First-principles data

| crystal | symmetry | functional | unit cell dimension a [angstrom] | unit-cell edge length b [angstrom] | cell parameter along the c axis [angstrom] | crystal density [g/cm3] | mean nearest-neighbor separation [angstrom] | shortest interatomic distance [angstrom] |
|---|---|---|---|---|---|---|---|---|
| GaMgPd | Pnma | r2SCAN meta-GGA | 5.850 | 4.176 | 8.079 | 6.746 | 2.598 | 2.525 |